First-principles data

ordered Sn3AsTe1.5S0.5 in C2/m by HSE => computed VBM–CBM gap 0.00 eV
CsPmMo2O8 in P-3m1 by r²SCAN (remark: 4f levels left out) => computed VBM–CBM gap 4.50 eV
LaAlSn2 in P4/mmm by r²SCAN => computed VBM–CBM gap 0.00 eV
ThPa4O10 in R-3m by HSE => computed VBM–CBM gap 1.20 eV
C7H9N3S in P21/c by HSE => computed VBM–CBM gap 4.34 eV
BaPd3Sn2 in P6/mmm by HSE => computed VBM–CBM gap 0.00 eV
BaCa2Te3 in P-3m1 by HSE => computed VBM–CBM gap 2.12 eV
C3H5F5O2S in P21/c by HSE => computed VBM–CBM gap 6.43 eV